{"formula": "2H-MoTe2", "sg": "P6_3/mmc, No. 194", "case": "Mg substituting for Mo", "xc": "DD-RSH-CAM", "remark": "this charge state isn't settled", "nearest-neighbour Mg–Te distance, charge state -3 [angstrom]": 2.80, "displacement of Mg from the lattice site in charge state -3 [angstrom]": 0.10}